We ran rSCAN on Mg2CdZnS4 in Cm and found that its me* is 0.22 m_0.

When wurtzite-derived Mg2PN3 (+2.4% equibiaxial strain in (100)) is calculated with DFT-HSE06, the me* is 0.38 m_0.

When SrCaSnPbTe4 in P2/m (+3% [010] uniaxial strain) is calculated with DFT-r2SCAN, the me* is 0.23 m_0.

We ran r²SCAN+D3(BJ) on C10H18Br2N4S2Sn in P-1 (+1.2% [010] uniaxial strain) (remark: doubtful: the cells may differ in a second way, such as a distortion that only some of them made, so their differences needn't come from the stated change) and found that its me* is 2.49 m_0.